| Formula | Space group | System | Method | Remark | Result |
|---|---|---|---|---|---|
| inverse trirutile Cr2WO6 | No. 136 | magnetic ordering: ferromagnetic | RPBE | - | net magnetic moment 0.7 μB per atom |
| Ba2TiSnO6 | No. 123 | under uniaxial strain of +1% in the [001] direction | DFT (r2SCAN) | - | computed smallest direct gap 3.230 eV |
| Hf2SnSe6 | Immm | at 4 GPa | DFT (LDA) | - | density of states within about 0.2 eV of the Fermi level 0.404 states/eV per atom |
| θ-dinickel silicide | No. 194 | - | rev-vdW-DF2 | - | density of states within about 0.2 eV of the Fermi level 0.573 states/eV per atom |
| tetragonal strontium nickel molybdate | - | - | PBEsol+U | not the ground state | net magnetic moment 0.2 μB per atom |
| LiAgTa2O6 | R3 | -1% biaxial strain in the (0001) plane | HSE06@PBE | - | computed band gap 4.1 eV |
| 3R-silver indium oxide | - | - | DFT-PBEsol | - | bulk modulus 124 GPa |
| cubic strontium hafnate | - | - | DFT (LDA) | - | energy relative to the I4/mcm structure 42.68 meV/atom |